- W<sub>2</sub>PbSnS<sub>8</sub> (space group P1): r²SCAN+rVV10 atomic volume 22 Å³/atom
- PtAl<sub>3</sub>La<sub>4</sub>Ge<sub>4</sub> (space group C2): DFT-PBEsol E<sub>f</sub> -0.8 eV atom⁻¹